DFT results

α-ZnP2O6, at a temperature of 600 K
functional: DFT-r2SCAN
lattice thermal conductivity (a): 1.7 W/(m K)
lattice thermal conductivity (b): 1.5 W/(m K)
lattice thermal conductivity (c): 4.5 W/(m K)

AgCuPS4 (I-4), at 300 K
functional: DFT-r2SCAN
frequency below which heat is carried (50%): 27 cm-1
frequency below which heat is carried (90%): 78 cm-1

rhombohedral In3YSe4 (R-3m)
functional: r2SCAN+rVV10
mean on site force constant (Y): 120 N/m
mean on site force constant (In): 43 N/m
mean on site force constant (Se): 72 N/m

hexagonal NbP (P-6m2)
functional: DFT-r2SCAN
superconducting temperature at other mu star (0.10): 0.00 K
superconducting temperature at other mu star (0.16): 0.00 K

orthorhombic Al2CaSe4 (Cccm), p-type conduction
functional: HSE06+SOC
highest power factor over relaxation time (300 K): 15 ×10¹⁰ W/(m K² s)
highest power factor over relaxation time (600 K): 33 ×10¹⁰ W/(m K² s)
highest power factor over relaxation time (900 K): 47 ×10¹⁰ W/(m K² s)

monoclinic Cd3Te2Se (Cc)
functional: r2SCAN and r2SCAN+rVV10
electronic permittivity: 7.24
ionic permittivity: 3.18
refractive index: 2.69
birefringence: 0.007
reflectance below the gap: 0.210
electronic polarisability: 31.3 Å³ per formula unit

In2Te5(I), CB electrons
functional: HSE06+SOC
Seebeck coefficient at 900 K (doping 1e+18 per cm³): -582 μV/K
Seebeck coefficient at 900 K (doping 1e+19 per cm³): -388 μV/K
Seebeck coefficient at 900 K (doping 1e+20 per cm³): -202 μV/K
Seebeck coefficient at 900 K (doping 1e+21 per cm³): -75 μV/K

monoclinic Bi2Ba2O2Se3 (C2/m), at a temperature of 300 K
functional: r2SCAN+rVV10
lattice thermal conductivity: 1.7 W/(m K)
isotopically pure lattice thermal conductivity: 1.7 W/(m K)
lattice thermal conductivity in 100 nm grains: 1.3 W/(m K)
lattice thermal diffusivity: 1.1 mm²/s
isochoric heat capacity: 1.47 MJ/(m³ K)
heat capacity weighted anharmonic linewidth percent of frequency: 3.0

LiSmP4O12 (C2/c)
functional: DFT-r2SCAN
rms displacement at 298 K (P, a): 0.076 Å
rms displacement at 298 K (P, b): 0.076 Å
rms displacement at 298 K (P, c): 0.080 Å
rms displacement at 298 K (O, a): 0.103 Å
rms displacement at 298 K (O, b): 0.098 Å
rms displacement at 298 K (O, c): 0.101 Å

cubic Ta2Cd2O7 (Fd-3m)
functional: DFT-r2SCAN
nearest neighbours (Ta–O): 1.97 Å
nearest neighbours (Cd–O): 2.25 Å

LaMgPd2P2 (P-3m1)
functional: DFT-r2SCAN
plasma energy (a): 4.4 eV
plasma energy (c): 2.2 eV

ZnGaAlO4 (Imma)
functional: DFT-r2SCAN
highest polar longitudinal frequency: 759 cm-1

rhombohedral GdRbO2 (R-3m)
functional: DFT-r2SCAN
rms displacement at 298 K (Rb, c): 0.102 Å
rms displacement at 298 K (Rb, perpendicular to c): 0.113 Å
rms displacement at 298 K (Gd, c): 0.080 Å
rms displacement at 298 K (Gd, perpendicular to c): 0.064 Å
rms displacement at 298 K (O, c): 0.088 Å
rms displacement at 298 K (O, perpendicular to c): 0.083 Å

cubic CuNi3 (Pm-3m)
functional: DFT-PBEsol
resistivity at 300 K: 2.3 μΩ cm

rhombohedral K3CuC4N4 (R3c)
functional: DFT-HSE06
electronic permittivity: 2.40
refractive index: 1.55
birefringence: 0.007
reflectance below the gap: 0.046
electronic polarisability: 17.3 Å³ per formula unit
measured: refractive index 1.5215 (at 589 nm, 298 K)

tetragonal NaI3O8 (P-4), at a temperature of 300 K
functional: DFT-r2SCAN
lattice thermal conductivity within one 100 nm grain (a): 0.85 W/(m K)
lattice thermal conductivity within one 100 nm grain (b): 0.85 W/(m K)
lattice thermal conductivity within one 100 nm grain (c): 0.69 W/(m K)